First-principles data

| Formula | Case | Theory | Cu-S distance to the leaving ligand in the reactant [Å] | Total Wiberg-Mayer bond order to the leaving ligand | Relaxed force constant of the bond that breaks [N/m] | Bader charge on the leaving ligand in the reactant [e] | Electronic dissociation energy to unrelaxed fragments [kJ/mol] |
|---|---|---|---|---|---|---|---|
| gas-phase reaction Cu(nacnac)(SMe2) → Cu(nacnac) + Me2S | nacnac: N,N'-dimethyl-2,4-pentanediiminato | PBE0-D3(BJ) | 2.146 | 0.37 | 121 | 0.06 | 130 |